Simulation summary

Formula	Space group	Functional	Result
In2GaAlAs3P	Cm	r²SCAN	lowest optical phonon at the zone centre (negative if imaginary) 53.27 cm⁻¹
MoP	P-6m2	HISS	lowest optical phonon at the zone centre (negative if imaginary) 434.0 cm⁻¹
KTlAu4Nb2S8	Pm	PBEsol	lowest optical phonon at the zone centre (negative if imaginary) -31.02 cm⁻¹; mean electronic relative permittivity 6.963; long-wavelength refractive index (mean over directions) 2.639
ZnAg3	Pm-3m	r²SCAN	lowest optical phonon at the zone centre (negative if imaginary) 97.92 cm⁻¹